{"formula": "Ce-doped monoclinic Hf0.5Zr0.5O2 (P21/c) with 6.25% of cation sites substituted", "case": "epitaxial constraint: polar phase (001), biaxial strain 0%, orientation of lowest energy for this phase, 1 SQS, Hf15Zr15Ce2O64", "xc": "r²SCAN+rVV10", "mean Born dynamical charge of Ce [e]": 5.51, "mean Born dynamical charge of Hf [e]": 5.22, "mean Born dynamical charge of Zr [e]": 5.28, "mean Born dynamical charge of O [e]": -2.63}